DFT results

formula; system; method; remark; result
bare β-Si3N4(0001); "C atom (bonded to 3 H and N; C-N 1.50 Å) of intact adsorbed Sn(NMe2)4, coverage 0.67 per nm²"; HSE06 ΔSCF on r²SCAN+rVV10 geometries; "its lab check passed, but had no case like this; the surface is metastable, as it has a lower form"; C 1s core ionization energy (relative to the vacuum level of the surface with no adsorbate, calibrated using one experimental peak) 290.57 eV
free-standing GeO2 in the rutile structure (P42/mnm, (110) slab, thickness = 4 cation layers); cell: 2×1, cell area: 36 Å², NH3 uptake: 2 per face per cell; r²SCAN+rVV10; "not checked against measurements; sensitive to the arrangement of H; the k-mesh can miss a band edge"; "ionisation energy (mean of both faces) 6.02 eV; electron affinity E_vac − EC (avg. of both sides) 2.93 eV; calculated bandgap energy (counting any surface states) 3.08 eV"